{"formula": "ordered AlP0.125As0.875", "sg": "Cm", "xc": "PBE", "mean interatomic distance between aluminum and its 4 nearest neighbouring atoms [angstrom]": 2.470}
{"formula": "Ge2BiSbTe2Se3", "sg": "Cm", "xc": "LDA", "remark": "doubtful: it includes the strain energy of another functional's geometry", "ΔE_mix vs. Cm Ge2BiSbTe5 and Cm Ge2BiSbSe5 [meV per atom]": 3.650}
{"formula": "V2CN (110) surface", "sg": "P4/mmm", "case": "8.3-Å-thick slab", "xc": "LDA", "electronic density of states near the Fermi level (within about 0.2 eV) [states/eV per atom]": 0.768}
{"formula": "NiPtCo (11-20) surface", "sg": "P3m1", "case": "5.2-Å-thick slab", "xc": "PBEsol", "electronic density of states near the Fermi level (within about 0.2 eV) [states/eV per atom]": 1.273, "DOS spin polarization near E_F [%]": -69.58, "maximum local spin moment [Bohr magnetons]": 1.993}